crystal; symmetry; system; theory; calculated Kane energy of the transition across the least direct gap [eV]
Cd2GeSiP4; I-4; gap: HSE06, wavelength: 589, thickness: 500; r2SCAN; 0.00
AlTa2O6; P42/mnm; gap: HSE06, wavelength: 589, thickness: 500; r2SCAN; 0.09